DFT results

Formula  Symmetry  Theory  Result
Sc5Sb2Te2  Cmce  r2SCAN  Sc 3d PDOS per atom integrated over occupied states 2.0; scandium 3d band centre (filled states only, Fermi level at zero) -2.03 eV; Sb 5s PDOS per atom integrated over occupied states 1.5; antimony 5s band centre (filled states only, Fermi level at zero) -10.34 eV; Sb 5p PDOS per atom integrated over occupied states 3.9; antimony 5p band centre (filled states only, Fermi level at zero) -3.60 eV
Sr5Bi2O2  P4/mmm  r²SCAN+rVV10  Bi 6s PDOS per atom integrated over occupied states 1.8; band center ε_6s − E_VBM of occupied Bi states -9.75 eV; Bi 6p PDOS per atom integrated over occupied states 4.9; band center ε_6p − E_VBM of occupied Bi states -1.18 eV; O 2p PDOS per atom integrated over occupied states 5.4; band center ε_2p − E_VBM of occupied O states -2.78 eV
SrMgAu2  Pnma  r2SCAN  Au 5d PDOS per atom integrated over occupied states 9.8; gold 5d band centre (filled states only, Fermi level at zero) -4.81 eV
Pr3Ni  Pnma  r2SCAN  Pr 5d PDOS per atom integrated over occupied states 2.3; praseodymium 5d band centre (filled states only, Fermi level at zero) -1.29 eV; Ni 3d PDOS per atom integrated over occupied states 8.8; nickel 3d band centre (filled states only, Fermi level at zero) -1.99 eV
ZrNbMoIr  F-43m  r2SCAN  Ir 5d PDOS per atom integrated over occupied states 7.8; iridium 5d band centre (filled states only, Fermi level at zero) -3.92 eV
V5SiC2  I4/mcm  r2SCAN  V 3d PDOS per atom integrated over occupied states 4.0; vanadium 3d band centre (filled states only, Fermi level at zero) -2.49 eV; Si 3p PDOS per atom integrated over occupied states 3.1; silicon 3p band centre (filled states only, Fermi level at zero) -3.85 eV; C 2p PDOS per atom integrated over occupied states 3.3; carbon 2p band centre (filled states only, Fermi level at zero) -4.71 eV
Sc3Sb2P  Fddd  r2SCAN  P 3p PDOS per atom integrated over occupied states 4.2; phosphorus 3p band centre (filled states only, Fermi level at zero) -2.96 eV
K14Cd9Tl21  P-62m  r2SCAN  Tl 6p PDOS per atom integrated over occupied states 2.1; thallium 6p band centre (filled states only, Fermi level at zero) -2.24 eV
CdOsBr6  C2/m  r²SCAN+rVV10  Cd 4d PDOS per atom integrated over occupied states 10; band center ε_4d − E_VBM of occupied Cd states -8.12 eV; Os 5d PDOS per atom integrated over occupied states 6.3; band center ε_5d − E_VBM of occupied Os states -2.95 eV; Br 4p PDOS per atom integrated over occupied states 5.3; band center ε_4p − E_VBM of occupied Br states -2.57 eV
Sr2SnO2Se2  C2/m  r2SCAN  Sn 5s PDOS per atom integrated over occupied states 0.9; band center ε_5s − E_VBM of occupied Sn states -6.62 eV; Sn 5p PDOS per atom integrated over occupied states 1.5; band center ε_5p − E_VBM of occupied Sn states -4.37 eV; O 2p PDOS per atom integrated over occupied states 5.2; band center ε_2p − E_VBM of occupied O states -2.25 eV
FeRuRh3  P2_1/m  r2SCAN  Fe 3d PDOS per atom integrated over occupied states 6.4; iron 3d band centre (filled states only, Fermi level at zero) -3.51 eV; Ru 4d PDOS per atom integrated over occupied states 7.2; ruthenium 4d band centre (filled states only, Fermi level at zero) -3.06 eV; Rh 4d PDOS per atom integrated over occupied states 8.2; rhodium 4d band centre (filled states only, Fermi level at zero) -3.03 eV
Ta4SiSe8  F-43m  r2SCAN  Ta 5d PDOS per atom integrated over occupied states 4.0; tantalum 5d band centre (filled states only, Fermi level at zero) -3.18 eV; Si 3p PDOS per atom integrated over occupied states 2.2; Se 4p PDOS per atom integrated over occupied states 4.4; selenium 4p band centre (filled states only, Fermi level at zero) -4.24 eV